First-principles data

crystal, space group, theory, result, observed
3R-MoTe2, "R3m, No. 160", r2SCAN+rVV10, mass per unit volume 7.527 g/cm³; average nearest-neighbor distance 2.721 Å; a 3.546 Å; length of lattice vector c 21.34 Å; minimum Mo–neighbor distance d_min 2.720 Å, "MoTe2 (hexagonal, P63/mmc): density = 7.7 g/cm³ (298 K)"
Si3GeTe4I4, "P1, No. 1", r2SCAN+D3(BJ), calculated band-gap energy 1.07 eV, -